We ran DD-PBE0 on HSE06 geometries on K on Zn's site in wurtzite ZnO (P63mc) (charge 0, spin 1/2, about Cs symmetry, nucleus: Zn with 4 O at 1.94 to 2.07 Å, 2.07 Å from the atom with the most spin) (remark: the isotropic part lacks core polarization) and found that its isotropic part of the zinc-67 hyperfine coupling is -12.3 MHz and its ⁶⁷Zn dipolar hyperfine coupling T (A∥ = a_iso + 2T) is 1.70 MHz. We ran HSE06 hybrid DFT on Si_B-S_N in boron nitride (F4̄3m, No. 216) (in its lowest form at each charge) (remark: not checked against measurements) and found that its hydrostatic strain-induced shift in formation energy for charge state q = 0 at ΔV/V = -1.5% is 721 meV, its hydrostatic strain-induced shift in formation energy for charge state q = 0 at ΔV/V = +1.5% is -705 meV, its formation energy shift for q = 0 under -2% in-plane biaxial strain on (001), energetically preferred orientation is 1159 meV, its formation energy shift for q = 0 under +2% in-plane biaxial strain on (001), energetically preferred orientation is -1616 meV, its formation enthalpy change of the defect in charge state 0 with uniaxial loading along [110] to -1% strain, preferred orientation is 231 meV and its formation enthalpy change of the defect in charge state 0 with uniaxial loading along [110] to +1% strain, preferred orientation is -506 meV. When an O atom (bonded to 1 Ga and 2 Zn; 3.94 Å from the defect) at interstitial H (charge -1; as a hydroxyl; nearest metals Ga at 2.3 Å, Zn at 2.6 Å, Zn at 2.7 Å, Ga at 2.7 Å and Ga at 3.4 Å) in amorphous Ga-Zn-O with Ga:Zn = 1:5 is calculated with HSE06 on r2SCAN geometries (remark: such values missed their lab check; a learned potential made the glass; metals trap two of the electrons, and in HSE06 such forms are almost never as stable as charge +1), the nuclear quadrupole coupling constant C_Q of ¹⁷O is 4.85 MHz. When Y_Zr-Sc_Hf in hafnium zirconate (Pc, No. 7) (polar orthorhombic phase, Hf and Zr in alternate (001) planes, charge -1, spin 1/2, about C1 symmetry, nucleus: Hf with 7 O at 2.04 to 2.22 Å, 2.17 Å from the atom with the most spin) is calculated with DD-PBE0 on HSE06 geometries (remark: this charge is never the stable one), the Voronoi spin population of the atom is -0.016 electrons. We ran harmonic transition-state theory on optB88-vdW//rev-vdW-DF2 on the elementary step SiH₂I₂* → H* + SiHI₂* on an Si-terminated MnP-type RhSi(011) slab (lattice setting b < a < c) carrying 12.6 preadsorbed Si per nm² (1.58 nm² cell) (remark: the same calculation in rev-vdW-DF2 missed its lab check on clean surfaces' barriers; the search may have missed a lower arrangement of the layer) and found that its log10 kf(200 °C) in s⁻¹ is 9.3, its log10 kf(300 °C) in s⁻¹ is 9.9, its log10 kf(400 °C) in s⁻¹ is 10.3, its log10(k_rev/s⁻¹) at 300 °C, per site at unit coverages is 3.3 and its log10 of the reactive uptake coefficient per gas-surface collision at T = 300 °C is -0.7. We ran r2SCAN molecular dynamics on the F recoil in aluminium trifluoride (α-AlF3 structure, bonded to 2 Al, 176-atom cell at 0 K, kicked along [-0.74 -0.26 1 0.58], 97° from pointing at a bonded neighbour, on a line that passes 0.1 Å from the F atom 2.9 Å ahead, one trajectory after a recoil of 24.8 eV) and found that its ΔE_pot at 30.03 fs (relative to the pristine crystal) is 10.45 eV, its ΔE_pot at 44.87 fs (relative to the pristine crystal) is 15.00 eV, its ΔE_pot at 68.73 fs (relative to the pristine crystal) is 15.26 eV, its ΔE_pot at 102.62 fs (relative to the pristine crystal) is 15.39 eV, its ΔE_pot at 152.5 fs (relative to the pristine crystal) is 13.48 eV and its ΔE_pot at 229.64 fs (relative to the pristine crystal) is 11.47 eV. We ran RPBE on PBEsol geometries on Ta-site Zn impurity at the screw dislocation (b = 1/2⟨111⟩) in elemental tantalum (Im3̄m, No. 229) (Burgers vector 1/2⟨111⟩, line along ⟨111⟩, one defect per 8.5 Å of line) (remark: the same calculation in r2SCAN missed its lab check) and found that its binding energy to the dislocation (positive = attractive) is 0.28 eV. When a C atom (in C8H24N4Ta; bonded to 3 H and N; one of 8 alike) of the adsorbed product of the step O-H* + Ta(NMe2)5 → O-Ta(NMe2)4* + HNMe2 on hydroxyl-covered hexagonal La₂O₃(0001) bearing 10.0 OH groups per square nanometer (coverage 0.83 per nm²) is calculated with PBEsol ΔSCF on r2SCAN+rVV10 geometries (remark: its lab check passed, but had no case like this; one of several forms of this termination; the surface is metastable, as it has a lower form; the product may have lower forms; a little less sure, as it converged slowly), the EB(C 1s) (adsorbate-free surface E_vac = 0, calibrated to one experimental line) is 289.29 eV. When Ga–P oxidation by HO₂⁻(aq) in GaP modeled as the Ga(OH)₂(H₂O)-PH₂ cluster (3 further explicit waters, etchant at 1 mol/L, multistep oxidation) is calculated with r2SCAN-D4/SMD//B3LYP-D4 (remark: this method missed its lab check; includes the metal's uptake of water; the metal may hold too few waters), the Gibbs energy of TS1 with respect to the separated reactants at 25 °C, step with P-O bond formation, O-O bond scission and 2 H transfers is 5.0 kJ/mol, the Gibbs energy of the intermediate relative to the separated reactants (with the bond whole and no new group other than water on the metal after the oxidant has split, 25 °C) is -381.6 kJ/mol and the G(TS2) − ΣG(isolated reactants) for Ga–P bond breaking with 2 H transfers at 25 °C is -341.1 kJ/mol. We ran r2SCAN+rVV10 on r2SCAN geometries on cleavage on the (10-11) plane of LiTaO3 (R3c) (LiNbO3-type structure, with a stepped cut in a cell of 5.47 × 9.09 Å at 86°) (remark: not checked against measurements; may depend on the slab's thickness; the slab may have begun to change phase, so it may depend on the thickness) and found that its relaxed cleavage energy (sum over both faces, most stable structure found in r2SCAN) is 3.31 J/m^2. When single-layer AlInSeTe₂ with the α-In₂Se₃ structure, layer sequence Te–Al–Se–In–Te from the bottom (the polar form is the one with its fourfold metal below, in the reversed form with its fourfold metal above, on the polar form's lattice) is calculated with HSE06 on r2SCAN+rVV10 geometries (remark: not checked against measurements), the relative energy (polar phase set to zero) is 219.80 meV per 5-atom cell and the V(top vacuum) − V(bottom vacuum) is 1.356 V. When a surface Hf atom (bonded to 6 O, and to O of the adsorbate; 3.0 Å below the adsorbate-free surface's top heavy atom) beside the adsorbed product of the step O-Hf(C5H5)(NMe2)2* + H2O → O-Hf(C5H5)(NMe2)(OH)* + HNMe2 (earlier: HfCp(NMe2)3 binds at O-H and loses NMe2 as HNMe2) on OH-terminated amorphous HfO₂ (6.7 OH nm⁻²) (coverage 0.84 per nm²) is calculated with HSE06 ΔSCF on r2SCAN+rVV10 geometries (remark: its lab check passed, but had no case like this; one small patch, and a learned potential made the glass; its calibration, in a metal, may not carry over; the product may have lower forms; less sure for a transition metal in a compound), the EB(Hf 4f7/2) (adsorbate-free surface E_vac = 0, calibrated to one experimental line) is 21.04 eV. When the band of the C-H stretch of CH3 bonded to N (the highest in wavenumber of 3 such; 3 modes per cell) at the reacting site after the step O-H* + Hf(NMe2)4 → O-Hf(NMe2)3* + HNMe2 on MgO(111) bearing 13.1 bridging OH per nm² (0.9 nm² cell) is calculated with r2SCAN+rVV10 (remark: such values missed their lab check in r2SCAN+rVV10; the product may have lower forms), the harmonic band position averaged over modes with intensities as weights is 3072 cm⁻¹, the anharmonic wavenumber estimated from a Morse potential is 2944 cm⁻¹ and the ω_harm (D in place of H) is 2268 cm⁻¹. We ran ωB97M-V//r2SCAN+rVV10 on the etch reaction CaF2(s) + HNMe2(g) → CaF(NMe2)(g) + HF(g) of CaF₂(s) (Fm-3m) (remark: only r2SCAN+rVV10 has a lab check's verdict) and found that its overall energy of reaction per atom etched is 6.28 eV. When the first saddle point on the pathway for aqueous-phase Si–N cleavage by HF in a SiF₃–N(SiH₃)₂ cluster representing silicon nitride (2 further explicit waters, etchant at 1 mol/L, associative path; at this point: Si-F forms and H transfer) is calculated with ωB97M-V/SMD//B3LYP-D4, the WBI of the Si–N bond to the leaving group is 0.81, the IAO charge on the central Si atom is 2.03 e, the leaving-nitrogen IAO charge is -1.35 e and the bond order (Wiberg) of the nascent Si–F bond is 0.15. When a Si dangling bond (backed by two Ge and one O) with added CH3 (charge 0; 1.1 Å into the amorphous SiO2 from the Si0.75Ge0.25/SiO2 interface at the channel's lower face; nearest its centre are C at 0.1 Å, H at 1.1 Å and H at 1.2 Å) in a stack of HfO2/SiO2 on Si0.75Ge0.25(001) strained to Si is calculated with PBEsol on HSE06 geometries (remark: atoms' shifts narrowly missed their lab check; one small model of the interface; the alloy is an ordered stand-in), the change in initial-state Si 2p binding energy caused by the defect at one atom 4.7 Å from its centre is 0.03 eV and the change in initial-state Si 2p binding energy caused by the defect at one atom 5.3 Å from its centre is 0.01 eV. When O-deficient site (V_O) with added F close to the a-ZrO₂/a-Al₂O₃ interface (0.1 Å into the amorphous Al2O3 from interface 1) is calculated with TASK (remark: one site in one model; one charge is only metastable; the glass itself may hold the carrier; the defect moves or rebonds away from this site; includes a wider rearrangement of the stack; the same calculation in HSE06 missed its lab check), the defect level (+2/+1) above EV of a-ZrO₂ is 0.02 eV. We ran r2SCAN meta-GGA on IrAl₃ (P6₃/mmc, No. 194) (Na3As-type structure, in tension along [2-1-10], other stresses relaxed) (remark: past the first instability in r2SCAN) and found that its d(Ir–Al) of the most stretched bond at tensile strain ε = 5% is 2.895 angstrom, its d(Ir–Al) of the most stretched bond at tensile strain ε = 7.5% is 2.943 angstrom, its d(Ir–Al) of the most stretched bond at tensile strain ε = 10% is 2.991 angstrom, its d(Ir–Al) of the most stretched bond at tensile strain ε = 12.5% is 3.039 angstrom, its d(Ir–Al) of the most stretched bond at tensile strain ε = 15% is 3.087 angstrom and its d(Ir–Al) of the most stretched bond at tensile strain ε = 17.5% is 3.133 angstrom. We ran r2SCAN meta-GGA on a Ga atom (bonded to 4 O; 3.53 Å from the defect) at an O vacancy holding one H (charge +1; as H on metal; the missing O was bonded to 3 Ga; nearest metals Ga at 1.5 Å, Ga at 1.9 Å, Ga at 3.4 Å, Ga at 3.6 Å and Ga at 3.6 Å) in amorphous In-Ga oxide (In:Ga = 1:5) (remark: not checked against measurements; a learned potential made the glass; includes a lasting rearrangement of the glass; without the cell's charged background, about 0.2 eV higher per unit of positive charge; with the core hole its sign may differ) and found that its initial-state chemical shift of the Ga 1s binding energy from its mean in the defect-free film is -0.10 eV and its initial-state Ga 1s core-level shift (CLS) from the same atom's binding energy in the pristine structure is -0.19 eV. We ran r2SCAN on r2SCAN+rVV10 geometries on an unsupported 6-cation-layer (111) slab cleaved from ferroelectric o-HfO₂ (Pca21) (polar axis c, with 1 × (OH⁻ added on the positive face and H⁺ added on the negative face), doped with 1 Al for Hf and 1 interstitial H per 45 Å² cell, dopants in the middle layers) (remark: not checked against measurements; sensitive to the arrangement of H; its sign can depend on which middle layer the dopants took) and found that its Δ[E_vac(+P face) − E_vac(−P face)] on doping is -0.23 eV. When one S atom on free-standing monolayer 1H-MoS2 with O in place of one S of the upper face is calculated with HSE06-D3(BJ) on r2SCAN+rVV10 geometries (remark: barely checked against measurements; a lower state that displaces an atom of the sheet isn't counted), the BE at the most stable site (vs. gas-phase atom, positive if bound) is 2.06 eV and the ΔE vs a pristine-sheet adatom (deepest site) is 0.02 eV. When Hᵢ-Mg_Al in α-aluminum(III) oxide (R3̄c, No. 167) (net spin 1 μB at charge -1 and 0 μB at charge -2, in a metastable form at charge -1) is calculated with HSE06 hybrid DFT (remark: one charge is never the lowest (negative U); the pair isn't bound at some charges), the mass-weighted displacement ΔQ between charge states -1 and -2 is 2.58 amu^½ Å and the maximum displacement of any atom between the q = -1 and q = -2 geometries is 0.29 angstrom. We ran TASK on r2SCAN geometries on W-substituted anatase TiO₂ (I41/amd) ([W] = 9.1×10²⁰ cm⁻³, 3.12% of Ti sites) (periodic array of neutral dopants, at the undoped r2SCAN lattice, no spin-orbit coupling) (remark: not checked against measurements) and found that its free electrons per dopant is 2. When Te dopant on the As sublattice at the Ga-core Lomer dislocation (pure edge) in gallium monoarsenide (F4̄3m, No. 216) (Burgers vector 1/2⟨110⟩, line along ⟨110⟩, glide plane (001), core structure: 5/7 ring, one defect per 16.0 Å of line) is calculated with HSE06 on r2SCAN geometries (remark: not checked against measurements; the crystal between the cell's cores is strongly sheared), the stable q (core site, EF 47% of the way from VBM to CBM) is 1 e and the most stable charge state in the bulk with the Fermi level 47% of the way up the gap is 1 e.